Q: What does RPBE ΔSCF on r2SCAN+rVV10 geometries give for a surface Ti atom (bonded to H and 5 N; 0.1 Å below the adsorbate-free surface's top heavy atom; one of 2 alike) beside intact adsorbed SiH3Cl on bare TiN(100) (coverage 0.86 per nm²) (remark: its lab check passed, but had no case like this; its calibration, in a metal, may not carry over; at best metastable, as a reacted form is lower)?
A: The BE(Ti 2p3/2) relative to the Fermi edge with single-line experimental calibration is 454.73 eV.

Q: What does PBEsol ΔSCF on r2SCAN+rVV10 geometries give for a surface Ti atom (bonded to 5 O, and to C of the adsorbate; 1.5 Å below the adsorbate-free surface's top heavy atom) beside intact adsorbed 1,3-dimethylimidazol-2-ylidene on hydroxylated anatase TiO2(001), with 4.7 terminal OH per nm² (coverage 0.78 per nm²) (remark: the real surface's full reconstruction is left out; its calibration, in a metal, may not carry over; at best metastable, as a reacted form is lower; less sure for a transition metal in a compound)?
A: The binding energy E_b of the titanium 2p3/2 level with respect to the vacuum level of the surface without adsorbates (calibrated to one measured line) is 462.89 eV.